PBEsol + Boltzmann transport with a constant mean free path run on B2Rh6Sn5 (P-62m), r2SCAN structure (remark: the same calculation in r2SCAN missed its lab check) finished: apparent charge-carrier density from the modulus of the mean Hall constant at 295 K = 3.84 ×10²² cm⁻³, Hall mobility at 295 K normalized to a 1 nm mean free path = 0.699 cm² V⁻¹ s⁻¹
r2SCAN + Boltzmann transport with a constant mean free path run on anti-NiAs-type NNb, r2SCAN structure (remark: this method missed its lab check) finished: apparent charge-carrier density from the modulus of the mean Hall constant at 295 K = 1.29 ×10²² cm⁻³, Hall mobility at 295 K normalized to a 1 nm mean free path = 1.94 cm² V⁻¹ s⁻¹